First-principles data

crystal	symmetry	case	theory	on-site force constant of Be (softest direction) [eV/Å²]	on-site force constant of Be (intermediate direction) [eV/Å²]	on-site force constant of Be (stiffest direction) [eV/Å²]
ZnInGaO<sub>4</sub>	R3m	Be substitutional on Zn, ordered cell, neutral defect	r²SCAN	9.1	9.1	10.2
4H-SiC	-	Be substitutional on Si, 4H host, defect with net charge -2 on the hexagonal silicon lattice site	r²SCAN	10.0	10.6	10.6